Task: estimate the optPBE-vdW result for a Mn<sub>Fe</sub> center in FeTa<sub>3</sub>S<sub>6</sub> (space group P6<sub>3</sub>22) (1 in 4) (remark: doubtful: it includes the strain energy of another functional's geometry).
Answer: substitution energy -0.7 eV

Task: estimate the r2SCAN meta-GGA result for AlCoTaLi (space group F-43m).
Answer: lattice constant a 5.901 Å

Task: estimate the DFT (PBEsol) result for Mg<sub>3</sub>Ca (space group P6<sub>3</sub>/mmc).
Answer: volume 26 Å³ per atom

Task: estimate the vdW-DF-cx result for a neutral Nb vacancy in NiNb2S6 (space group C2/m) (27-atom cell, from the pure elements) (remark: doubtful: it includes the strain energy of another functional's geometry).
Answer: formation energy 6.6 eV